Compound, Space group, Functional, Result
trigonal LiTi2Ta6Nb10C15S6, P31m, r2SCAN, bulk modulus B 127 GPa
monoclinic Nb2Ni3Si, P21/m, r2SCAN, net magnetic moment μ 0.0 μ_B/atom